Calculated properties

Crystal  Symmetry  Method  Result
Ba2MnPt4Sn3  P-4m2  r²SCAN  mean Bader basin volume (Ba) 25.3 Å³; mean Bader basin volume (Mn) 14.9 Å³; mean Bader basin volume (Pt) 27.2 Å³; mean Bader basin volume (Sn) 21.0 Å³
Po1 S1 Th1  Pnma, #62  r2SCAN+rVV10  mean electron mass 0.89 electron masses